Mg in Al8Ga28N36 by VASP (PBE+U) => transition level referenced to the VBM 0.3681 eV, log₁₀ Cp -4.72 cm³/s, T_peak (DLTS) 150 K, energy of the luminescence band 2.90 eV
trigonal Sc5Ga7O18 [P31m] by r²SCAN => D_calc 5.14 g cm⁻³, energy relative to competing phases 27 meV/atom, cohesive energy per atom 5.84 eV atom⁻¹
NaCa4HO4 [I4/m] by r²SCAN+rVV10 => computed E_gap 4.83 eV
tetragonal Ba3Ga2Al6 [I4/mmm] by GGA-PBE => net magnetic moment μ 0.00 Bohr magnetons per atom
monoclinic Ca3NiCu2 [C2/c] by r²SCAN => net magnetic moment μ 0.00 Bohr magnetons per atom
tetragonal LiHg2InTe4 [I-42m] by r²SCAN+rVV10 => ΔHf -0.45 eV atom⁻¹
(001) tetragonal La2Ti2Ge2H3 surface [I4/mmm] by r²SCAN+rVV10 => E_surf 1.31 J/m2
Ag9GaS6 [P213] by r²SCAN+rVV10 => hydrogenic donor binding energy 14.08 meV, donor Bohr radius 35.0 Å, static dielectric constant for point-charge screening 14.6
triclinic Re3TeSe4 [P-1] by r²SCAN+rVV10 => volume per atom 23.8 Å^3/atom
rhombohedral La2MgSnO6 [R-3] by r²SCAN => ΔHf -3.06 eV atom⁻¹
orthorhombic ThTeF2 [Pmmn] by an optimally tuned hybrid (PBE-based, with a spin-orbit correction) => computed band gap indirectness (E_dir − Eg) from the optimally tuned hybrid 0.00 eV
(100) tetragonal LaCoGaGe2 surface [I4mm] by RPBE => dissociative adsorption barrier of gas-phase H2 (RPBE) 0.49 eV, RPBE activation energy for H2* dissociation 0.97 eV, RPBE transition-state energy for H2 dissociation 0.49 eV, DFT-RPBE adsorption energy Ead of molecularly adsorbed H2 -0.47 eV, RPBE energy of H2 fragments coadsorbed on neighboring sites 0.15 eV
orthorhombic La3Cu4Ge4 [Immm] by GGA-PBEsol => D_calc 7.60 g cm⁻³, DOS at EF 0.28 per eV per atom
ClV (q = +1) with three back-site Sn atoms in zinc-blende SiC under applied strain components of +0.4%, −2% and −2% by our DFT code (PBE, 216 sites) => D 891.0 MHz, rhombic zero-field splitting 42.7 MHz, isotropic ¹³C HFCC at C1 58.7 MHz, dipolar hf parameter b (¹³C, C1) 18.8 MHz
trigonal MgZrN2 [P3m1] by r²SCAN => computed minimum direct band gap 3.40 eV
tetragonal Gd2RuPd [P4/mmm] by r²SCAN (remark: the magnetic order is undecided) => net magnetic moment μ 1.73 Bohr magnetons per atom